DFT results

MoRu4Co (space group P-6m2, no. 187), (11-20) facet, 4.0 Å film by PBEsol → total magnetic moment per atom 0.21 μB/atom
PuOF (space group P4/nmm, no. 129), (100) facet, 9.8 Å film by HSE06 → total magnetic moment per atom 1.67 μB/atom
trirutile WV2O6, (001) facet, 8.6 Å film by BEEF-vdW → total magnetic moment per atom 0.44 μB/atom
Mn2ZrWO8 (space group Cmmm, no. 65), (010) facet, 3.5 Å film by PBEsol (remark: not the ground state) → total magnetic moment per atom 0.67 μB/atom
NbW2CrN2 (space group P4mm, no. 99) by SCAN+rVV10 → total magnetic moment per atom 0.27 μB/atom
NaTl2CrCl6 (space group P-3m1, no. 164) by AM05 → total magnetic moment per atom 0.30 μB/atom
PdNi7 (space group R-3m, no. 166), (11-20) facet, 3.8 Å film by r²SCAN → total magnetic moment per atom 0.76 μB/atom
SrVO3 (space group P21/m, no. 11), (010) facet, 4.0 Å film by PBEsol → total magnetic moment per atom 0.20 μB/atom
Ir2Co5 (space group R-3m, no. 166), (11-20) facet, 3.9 Å film by optB88-vdW → total magnetic moment per atom 1.28 μB/atom
PdNiCu (space group I4mm, no. 107) by PBEsol → total magnetic moment per atom 0.22 μB/atom
Fe4Co3 (space group R-3m, no. 166), (0001) facet, 5.7 Å film by HSE06 → total magnetic moment per atom 2.52 μB/atom
FeIn2Se4 (space group I-42m, no. 121) by HSE06 → total magnetic moment per atom 0.57 μB/atom
PtNi2, slab model of the (010) surface, about 11 Å thick by BLYP → total magnetic moment per atom 0.59 μB/atom
Mn3Ga2Al (space group P2/m, no. 10) by LDA → total magnetic moment per atom 1.19 μB/atom
Na2UO3 (space group C2/m), (010) surface, 10.2 Å film by PBEsol → total magnetic moment per atom 0.32 μB/atom
BaMnPtO6 (space group P312, no. 149), (11-20) facet, 7.7 Å film by HSE06 → total magnetic moment per atom 0.19 μB/atom